Simulation summary

1. Nb₂IrSi₂ (C2/m), Bi-on-Si substitution (next to 1 Ir, 7 Nb and 1 Si), site fraction 1/12: r²SCAN+SOC ΔE_sub 3.3 eV
2. KAlS₂ (C2/c): HSE06+BSE reflectance at 589 nm 12.12 %, refractive index at 589 nm 2.068